Computed values

compound  symmetry  case  functional  remark  smallest-magnitude principal value of the ¹¹⁵In hyperfine tensor [MHz]  ¹¹⁵In A-tensor principal component (middle in magnitude) [MHz]  largest-magnitude principal component of the indium-115 hyperfine interaction [MHz]
bixbyite In2O3  Ia-3  interstitial O, charge +1, spin 1/2, about C1 symmetry, nucleus: In with 6 O at 2.16 to 2.23 Å, 4.69 Å from the atom with the most spin  hybrid DFT (HSE06)  the isotropic part lacks core polarization  -4.14  -5.17  -5.34
monoclinic InGaZnO4  P2/m, monoclinic  tungsten-vacancy pair (W_In–V_In), Ga and Zn ordered in rows, charge +1, spin 1/2, on the In site with 6 O at a mean 2.19 Å and the In site with 6 O at a mean 2.19 Å, about C1 symmetry, nucleus: In with 6 O at 2.12 to 2.25 Å, 2.22 Å from the atom with the most spin  hybrid DFT (HSE06)  the isotropic part lacks core polarization  -81.7  -82.7  -88.9